Calculated properties

methylated amorphous SiO2 (a model of SiOCH), with 2.8 Si-CH3 and 1.4 OH per nm², bis(cyclopentadienyl)ruthenium adsorbed on a full inhibitor layer of bis(dimethylamino)dimethylsilane (bound by SiMe2(NMe2)2 + H* → SiC4H12N* + C2H7N; 0.7 per nm²), 1.45 nm² cell, gas at 10 Pa
functional: transition-state theory on rev-vdW-DF2//r2SCAN+rVV10
remark: not checked against measurements; one patch of a glass that a learned potential made; the slab may have a lower form; with estimated vibrations
log10(θ) at adsorption-desorption equilibrium for the intact molecule, 250 °C, reactions ignored: -7.7